According to transition-state theory on ωB97M-V//r²SCAN+rVV10, HfCl4 adsorbed on a full inhibitor layer of butanethiol (bound by BuSH → C4H9S* + H*; 0.7 per nm²) on dehydrated surface of amorphous SiO<sub>2</sub> bearing strained, exposed Si centers and 1.4 free OH groups per square nanometer (1.45 nm² supercell, gas pressure 10 Pa) (remark: not checked against measurements; one patch of a glass that a learned potential made; the slab has a lower form; with estimated vibrations) has a log10 θ<sub>mol</sub>,eq (fractional, non-reactive) at 250 °C of -2.3.